DFT results

At the r2SCAN + SOC level, p-type carriers in rhombohedral K2BaCr2O8 (R-3m) shows a thermoelectric power (TEP) at 600 K with doping of 1e+18 per cubic centimetre of 775 uV/K, a thermoelectric power (TEP) at 600 K with doping of 1e+19 per cubic centimetre of 577 uV/K, a thermoelectric power (TEP) at 600 K with doping of 1e+20 per cubic centimetre of 380 uV/K and a thermoelectric power (TEP) at 600 K with doping of 1e+21 per cubic centimetre of 195 uV/K.

At the r2SCAN + SOC level, electrons in SrZr2F10 (C2/c) shows a thermoelectric power (TEP) at 600 K with doping of 1e+18 per cubic centimetre of -744 uV/K, a thermoelectric power (TEP) at 600 K with doping of 1e+19 per cubic centimetre of -545 uV/K, a thermoelectric power (TEP) at 600 K with doping of 1e+20 per cubic centimetre of -347 uV/K and a thermoelectric power (TEP) at 600 K with doping of 1e+21 per cubic centimetre of -155 uV/K.

According to HSE06 + SOC, p-type carriers in orthorhombic Sr2ScAlO5 (Ima2) has a thermoelectric power (TEP) at 600 K with doping of 1e+18 per cubic centimetre of 694 uV/K, a thermoelectric power (TEP) at 600 K with doping of 1e+19 per cubic centimetre of 496 uV/K, a thermoelectric power (TEP) at 600 K with doping of 1e+20 per cubic centimetre of 301 uV/K and a thermoelectric power (TEP) at 600 K with doping of 1e+21 per cubic centimetre of 120 uV/K.

According to HSE06 + SOC, CB electrons in monoclinic AuBS2 (C2/c) has a thermoelectric power (TEP) at 600 K with doping of 1e+18 per cubic centimetre of -728 uV/K, a thermoelectric power (TEP) at 600 K with doping of 1e+19 per cubic centimetre of -530 uV/K, a thermoelectric power (TEP) at 600 K with doping of 1e+20 per cubic centimetre of -332 uV/K and a thermoelectric power (TEP) at 600 K with doping of 1e+21 per cubic centimetre of -139 uV/K.

At the HSE06 + SOC level, electrons in ScCu4In (F-43m) shows a thermoelectric power (TEP) at 600 K with doping of 1e+18 per cubic centimetre of 28 uV/K, a thermoelectric power (TEP) at 600 K with doping of 1e+19 per cubic centimetre of 27 uV/K, a thermoelectric power (TEP) at 600 K with doping of 1e+20 per cubic centimetre of 7 uV/K and a thermoelectric power (TEP) at 600 K with doping of 1e+21 per cubic centimetre of -32 uV/K.

According to HSE06 + SOC, CB electrons in monoclinic La2GaN3 (C2/c) has a thermoelectric power (TEP) at 600 K with doping of 1e+18 per cubic centimetre of -642 uV/K, a thermoelectric power (TEP) at 600 K with doping of 1e+19 per cubic centimetre of -445 uV/K, a thermoelectric power (TEP) at 600 K with doping of 1e+20 per cubic centimetre of -256 uV/K and a thermoelectric power (TEP) at 600 K with doping of 1e+21 per cubic centimetre of -102 uV/K.

At the r2SCAN + SOC level, CB electrons in triclinic LiH2C5O4 (P-1) (remark: The electrons are so heavy that they may hop rather than move in bands, which the calculation assumes) shows a thermoelectric power (TEP) at 600 K with doping of 1e+18 per cubic centimetre of -755 uV/K, a thermoelectric power (TEP) at 600 K with doping of 1e+19 per cubic centimetre of -556 uV/K, a thermoelectric power (TEP) at 600 K with doping of 1e+20 per cubic centimetre of -357 uV/K and a thermoelectric power (TEP) at 600 K with doping of 1e+21 per cubic centimetre of -151 uV/K.

At the HSE06 + SOC level, holes in CsPt2Se3 (R-3m) shows a thermoelectric power (TEP) at 600 K with doping of 1e+18 per cubic centimetre of 726 uV/K, a thermoelectric power (TEP) at 600 K with doping of 1e+19 per cubic centimetre of 528 uV/K, a thermoelectric power (TEP) at 600 K with doping of 1e+20 per cubic centimetre of 332 uV/K and a thermoelectric power (TEP) at 600 K with doping of 1e+21 per cubic centimetre of 154 uV/K.

At the HSE06 + SOC level, p-type carriers in orthorhombic LiNb3O8 (Cmcm) (remark: The holes are so heavy that they may hop rather than move in bands, which the calculation assumes) shows a thermoelectric power (TEP) at 600 K with doping of 1e+18 per cubic centimetre of 789 uV/K, a thermoelectric power (TEP) at 600 K with doping of 1e+19 per cubic centimetre of 591 uV/K, a thermoelectric power (TEP) at 600 K with doping of 1e+20 per cubic centimetre of 392 uV/K and a thermoelectric power (TEP) at 600 K with doping of 1e+21 per cubic centimetre of 193 uV/K.

According to HSE06 + SOC, p-type carriers in hexagonal ZnIn2S4 (P-3m1) has a thermoelectric power (TEP) at 600 K with doping of 1e+18 per cubic centimetre of 723 uV/K, a thermoelectric power (TEP) at 600 K with doping of 1e+19 per cubic centimetre of 526 uV/K, a thermoelectric power (TEP) at 600 K with doping of 1e+20 per cubic centimetre of 327 uV/K and a thermoelectric power (TEP) at 600 K with doping of 1e+21 per cubic centimetre of 130 uV/K.

At the HSE06 + SOC level, holes in La2BiO5 (P21/c) shows a thermoelectric power (TEP) at 600 K with doping of 1e+18 per cubic centimetre of -3 uV/K, a thermoelectric power (TEP) at 600 K with doping of 1e+19 per cubic centimetre of 15 uV/K, a thermoelectric power (TEP) at 600 K with doping of 1e+20 per cubic centimetre of 125 uV/K and a thermoelectric power (TEP) at 600 K with doping of 1e+21 per cubic centimetre of 54 uV/K.

According to HSE06 + SOC, holes in wurtzite ZnO (P63mc) has a thermoelectric power (TEP) at 600 K with doping of 1e+18 per cubic centimetre of 739 uV/K and a thermoelectric power (TEP) at 600 K with doping of 1e+19 per cubic centimetre of 541 uV/K.